Simulation summary

## Ba$_{2}$VN$_{3}$ (Cmce), Ge-on-N substitution (site 2 of 3), sublattice concentration 1/12
DFT (LDA) results
remark: doubtful: the moment doesn't fit the electron count, so bands are partly filled on this k-mesh
net spin magnetic moment per cell: 0.658 μ_B
largest atomic spin magnetic moment: 0.090 μ_B

## Na$_{9}$Ta$_{2}$VTe$_{12}$ (P3m1)
PET-MAD-S 1.6 (machine-learned potential) results
remark: doubtful: the cell and its end members may not have kept one structure
mixing enthalpy with respect to I$\bar{4}$3m Na$_{3}$VTe$_{4}$ and I$\bar{4}$3m Na$_{3}$TaTe$_{4}$: 0.442 meV atom⁻¹

## Sc$_{4}$ZrAg$_{3}$ (P4/mmm), neutral Ag monovacancy (14-fold site), 32-atom supercell, referenced to the pure elements
PET-OMat-S (machine-learned potential) results
defect formation energy: 1.48 eV

## ordered Ca$_{5}$N$_{2}$Se$_{0.5}$S$_{1.5}$ (P1)
DFT-r2SCAN results
remark: doubtful
hole effective mass (harmonic mean over directions): 1.772 m0

## ordered RuGe$_{0.25}$Si$_{0.75}$ (110) (P4/mmm), 8.3 Å thick
DFT-PBEsol results
γ$_{surf}$: 1.82 J/m2

## Ca$_{2}$SiO$_{4}$ (001) (C2/c), 8.9 Å thick
DFT-r2SCAN results
γ$_{surf}$: 0.81 J/m2

## Li$_{2}$CaAg$_{2}$As$_{2}$ (R$\bar{3}$m), neutral Ag monovacancy, periodic cell with 28 atoms
DFT-r2SCAN results
average nearest-neighbor outward relaxation at the defect site: -0.203 angstrom
maximum host-atom displacement: 0.366 angstrom

## Hf$_{2}$ZrVS$_{8}$ (P2/m)
r2SCAN+D3(BJ) results
mean density of states in a window of roughly ±0.4 eV centred on E$_{F}$: 0.243 states/eV per atom
spin polarisation near the Fermi level: 72.86 %
largest atomic spin magnetic moment: 1.231 μ_B